First-principles data

Ba2MgSeO6 (Fm-3m) by PBEsol (remark: doubtful) => hole effective mass m_h* harmonically averaged over directions 1.309 m0
Ag₂Al₇Y₃ (R3̄m) by LDA => calculated bandgap 0.00 eV
Ir₃Ni₅ (Cmmm) by MACE-MPA-0 (machine-learned potential) => heat of formation 0.04 eV per atom
AuPt₂ (Fd3̄m) by SCAN+rVV10 => heat of formation 0.21 eV per atom
Fe₃Si (Fm3̄m), spins alternating (110) planes by MS1 => magnetic moment 0.00 Bohr magnetons per atom [lab value: Fe3Si (DO3, Fm-3m): saturation moment per atom = 1.2 μB (extrapolated to 0 K)]
PtTi₃ (Cmcm) by r²SCAN => lowest zone-center optical phonon frequency (negative if imaginary) 61.21 cm^-1
Al₂BaO₆Zr (R32) by PBEsol => cell volume per atom 10.7 Å³/atom
Xe (P63/mmc) by LDA (VWN) => calculated bandgap 5.81 eV [lab value: Xe (solid): band gap = 9.3 eV (at normal density)]
AlF₆InPb (P312) by PBEsol (remark: doubtful: the cell is unstable against strain in DFT) => elastic modulus C11 63.87 GPa, elastic modulus C12 64.54 GPa, elastic modulus C13 19.79 GPa, elastic modulus C33 28.70 GPa, elastic modulus C44 6.89 GPa
B₂Ba₂MnO₆ (C2/m), spins ferromagnetic by SCAN (remark: doubtful: it includes the strain energy of another functional's geometry) => heat of formation -2.87 eV per atom
Ge₃SeTe₂ (I4/mmm) by r²SCAN => energy at which optical absorption first reaches 10 per micrometre 0.598 eV, reflectivity R(λ = 589 nm) 74.86 %, refractive index at 589 nm 3.496, optical extinction coefficient at a wavelength of 589 nm 5.950, refractive index at 193 nm 1.347
skutterudite As₁₂LaOs₄, -1.6% uniaxial strain along [111] by PET-OMat-S (machine-learned potential) => cell volume per atom 18.8 Å³/atom
CaS₂Sc (R3̄m) by HSE06 => heat of formation -2.13 eV per atom
Co₂ILiO₆ (R3), +1.5% biaxial strain in the (10-10) plane, other dimensions held by BEEF-vdW => calculated min. direct gap 0.533 eV
GeO₄Zr (P4/nbm), -1% biaxial strain in the (001) plane by evGW0@r2SCAN => calculated bandgap 5.79 eV
MgNa₂S₄Sn (I4̄2m) by PBEsol => heat of formation -0.97 eV per atom
BaPbSn2O6 (R32) by r²SCAN => hole effective mass m_h* harmonically averaged over directions 2.058 m0
CdCu₂GeTe₄ (I4̄2m) by PBEsol => cell volume per atom 28.1 Å³/atom
SnTeSe (P3m1) by r2SCAN+rVV10 (remark: doubtful: it includes the strain energy of another functional's geometry) => heat of formation -0.27 eV per atom
TiB (I41/amd) by RPA@PBEsol (remark: doubtful: it includes the strain energy of another functional's geometry) => heat of formation -0.82 eV per atom [lab value: TiB (Pnma): formation enthalpy = -160 kJ/mol (298 K)]
C20H8F2Mn2O8S2 (P-1) by r2SCAN+rVV10 (remark: doubtful) => hole effective mass m_h* harmonically averaged over directions 4.175 m0
BeHg₄S₂Se₃ (Imm2), at 4 GPa by r²SCAN => first-shell S bond distance (max.) 2.518 Å, volume change -5.859 %
AsS₃Sn (C2/m) by GW (G0W0@PBE) (remark: doubtful) => optical extinction coefficient at a wavelength of 589 nm 0.006, refractive index at 193 nm 1.664
BiCsNa₂ (Fm3̄m), on the lattice of CsNa2Sb by HSE06 => calculated bandgap 0.71 eV